Computed values

orthorhombic Sn2In3Mg3 in Pmmm, orthorhombic was studied in r2SCAN meta-GGA, where its λ at the reflectance dip equals 600 nm and its reflectivity at the dip wavelength equals 80 %.
Within r²SCAN+U, monoclinic CoBa2O4 in P21/c, monoclinic is found to have a number of electrons in occupied 5p states per Ba atom of 5.9, an occupied Ba 5p band center relative to the valence band maximum of -10.79 eV, a number of electrons in occupied 3d states per Co atom of 6.7, an occupied Co 3d band center relative to the valence band maximum of -4.90 eV, a number of electrons in occupied 2p states per O atom of 5.2 and an occupied O 2p band center relative to the valence band maximum of -1.82 eV.
Within r2SCAN meta-GGA, tetragonal NbTa2Sb in P42/mmc, tetragonal is found to have an average Bader volume per Ta atom of 17.3 Å3, an average Bader volume per Nb atom of 16.2 Å3 and an average Bader volume per Sb atom of 22.5 Å3.
Within r2SCAN meta-GGA, orthorhombic TaAgSe3 in Cmcm, orthorhombic is found to have an average partial charge on silver by Bader partitioning of 0.36 e, an average partial charge on tantalum by Bader partitioning of 1.83 e and an average partial charge on selenium by Bader partitioning of -0.73 e.
monoclinic FeCuBaF7 in Cc, monoclinic was studied in r²SCAN+U, where its shortest Cu–F distance equals 1.85 angstrom, its shortest Fe–F distance equals 1.88 angstrom and its shortest Ba–F distance equals 2.68 angstrom.
cubic Bi3Ga4As in P-43m, cubic was studied in r²SCAN+rVV10, where its enthalpy of formation equals -0.1 eV/atom.
orthorhombic ZnBa2Se3 in Pnma, orthorhombic was studied in r²SCAN+rVV10 shifted to the HSE06 gap, where its refractive index in the long-wavelength limit equals 2.37, its high-frequency dielectric constant equals 5.61, its refractive index at 589 nm equals 2.52, its double refraction at long wavelengths equals 0.041, its optical birefringence at 589 nm equals 0.052 and its optical absorption edge at 1 μm⁻¹ (direct transitions only) equals 2.77 eV.
Within r2SCAN meta-GGA, Ti2Nb8Rh in C2/m is found to have a volume-normalised absorption cross-section of a small spherical particle in water over 400–700 nm of 13 μm²/μm³ and a volume-normalised absorption cross-section of a small spherical particle in water over 700–1350 nm of 3.2 μm²/μm³.
monoclinic SrFe2(PO4)2·2H2O in C2/m, monoclinic was studied in r²SCAN+U shifted to the HSE06 gap, where its refractive index in the long-wavelength limit equals 1.70, its high-frequency dielectric constant equals 2.89, its refractive index at 589 nm equals 1.72, its double refraction at long wavelengths equals 0.043, its optical birefringence at 589 nm equals 0.045 and its Abbe number Vd equals 59.
Within HSE06 hybrid DFT, monoclinic BiLa2O5 in P21/c, monoclinic is found to have a calculated electronic band gap Eg with SOC included of 0.09 eV.
LiCdMoF6 in P-31c was studied in r²SCAN+U, where its effective valence band density of states (300 K) equals 5.6e+20 per cm³, its energy offset ΔE to the next same-spin valence band equals 0.00 eV and its energy separation between the spin-up and spin-down valence-band maxima equals 2.76 eV.
Within r2SCAN meta-GGA, monoclinic Pa8MgS17 in C2/m, monoclinic is found to have an enthalpy of formation of -1.9 eV/atom.
cubic Mn4SrF12 in Im-3m, cubic was studied in r²SCAN+U, where its g(EF) equals 0.17 per eV per atom.
Within r2SCAN meta-GGA, trigonal Pt2PaAcGe2 in P-3m1, trigonal is found to have a lightness in the CIE L*a*b* color space of 74, an a* of 4, a color parameter b* of 6 and a chroma (C*ab) of 7.
triclinic C10H12Cl4CoN2 in P-1, triclinic was studied in r²SCAN+rVV10, where its enthalpy of formation equals -0.3 eV/atom.
Within r²SCAN+rVV10, monoclinic UAcRb2S4 in P2/m, monoclinic is found to have an average Bader volume per Rb atom of 28.6 Å3, an average Bader volume per Ac atom of 25.0 Å3, an average Bader volume per U atom of 22.5 Å3 and an average Bader volume per S atom of 35.1 Å3.
tetragonal Ag2Y3 in I4/mmm, tetragonal was studied in r2SCAN meta-GGA, where its resistivity–mean free path product along the worst axis equals 150 ×10⁻¹⁶ Ω m².
Within r2SCAN meta-GGA, monoclinic GaPt3Si2 in P21/m, monoclinic is found to have a zz component of the Ga electric-field-gradient tensor in its principal axis system of -6.47 ×10²¹ V/m², an electric field gradient asymmetry η at the gallium nucleus of 0.45, a magnitude of the Ga quadrupole coupling constant of 26.7 MHz and a maximum gallium nuclear quadrupole resonance (NQR) frequency of 13.8 MHz.
rhombohedral InY3O6 in R-3, rhombohedral was studied in r2SCAN meta-GGA, where its energy separation ΔE to the next valence band equals 0.00 eV.
orthorhombic RhLi3H6 in Pnma, orthorhombic was studied in r2SCAN meta-GGA, where its energy separation ΔE to the next valence band equals 0.00 eV.
tetragonal Ce2SrSe4 in I-42d, tetragonal was studied in r²SCAN+rVV10, where its convex hull distance ΔE_hull equals 0.0 meV per atom, its cohesion energy equals 5.34 eV/atom and its D_calc equals 6.12 g/cc.
Within r2SCAN meta-GGA, orthorhombic ordered Zr0.25Ti0.75N in Cmmm, orthorhombic is found to have a resistivity–mean free path product along the worst axis of 7.17 ×10⁻¹⁶ Ω m².
orthorhombic C2H5O5P in P212121, orthorhombic was studied in r²SCAN+rVV10, where its volume equals 9 Å3/atom.
Within r2SCAN meta-GGA, Ca2Cu3Ge2 in C2/m (remark: metallic, and in good metals electrons carry most of the heat) is found to have a ratio of bulk to shear moduli (K/G) of 1.83, a compressional wave velocity of 4.75 km/s, a transverse sound velocity of 2.67 km/s, a Debye sound velocity vD of 2.97 km/s, a Debye characteristic temperature of 337 K and a κph,min of 0.81 W/(m K).